{"formula": "Zn2SeTe", "sg": "P3m1, #156", "case": "biaxially strained by -1.5% in the (11-20) plane", "xc": "PBE+D3", "volume [Å^3/atom]": 26.0}
{"formula": "PbSi7C4Ge4", "sg": "P3m1, #156", "xc": "PET-OMAD-S (machine-learned potential)", "volume [Å^3/atom]": 15.4}
{"formula": "TaTiN2 (tantalum titanium nitride)", "sg": "P-6, #174", "xc": "rev-vdW-DF2", "volume [Å^3/atom]": 10.9}
{"formula": "CoNiGeSi", "sg": "Pmn21, #31", "xc": "DFT (LDA)", "volume [Å^3/atom]": 12.0}